Computed values

At the r2SCAN+rVV10 level, Br4Cl2Cs2Pt (space group I4/mmm) shows a n(Cs 5p) per atom summed over filled states of 6.0, a barycentre of the filled part of the Cs 5p band referenced to the valence band edge E_v of -6.42 eV, a n(Pt 5d) per atom summed over filled states of 8.2, a barycentre of the filled part of the Pt 5d band referenced to the valence band edge E_v of -3.42 eV, a n(Br 4p) per atom summed over filled states of 5.4 and a barycentre of the filled part of the Br 4p band referenced to the valence band edge E_v of -1.53 eV. According to r2SCAN, AuCa2Pd4Sn3 (space group P-4m2) has a n(Pd 4d) per atom summed over filled states of 9.4, a Pd 4d-band center vs. E_F (occupied states) of -3.24 eV, a n(Au 5d) per atom summed over filled states of 9.7, an Au 5d-band center vs. E_F (occupied states) of -4.61 eV, a n(Sn 5s) per atom summed over filled states of 1.5 and a Sn 5s-band center vs. E_F (occupied states) of -7.68 eV. At the r2SCAN level, CoCuGaV (space group F-43m) shows a n(V 3d) per atom summed over filled states of 4.0, a barycentre of the filled part of the V 3d band referenced to the valence band edge E_v of -2.17 eV, a n(Co 3d) per atom summed over filled states of 7.9, a barycentre of the filled part of the Co 3d band referenced to the valence band edge E_v of -2.22 eV, a n(Cu 3d) per atom summed over filled states of 9.7 and a barycentre of the filled part of the Cu 3d band referenced to the valence band edge E_v of -3.81 eV. According to r2SCAN+rVV10, ordered Mg0.5Hg0.5Se (space group Pmn2_1) has a n(Hg 5d) per atom summed over filled states of 10, a barycentre of the filled part of the Hg 5d band referenced to the valence band edge E_v of -6.36 eV, a n(Se 4p) per atom summed over filled states of 5.2 and a barycentre of the filled part of the Se 4p band referenced to the valence band edge E_v of -2.19 eV.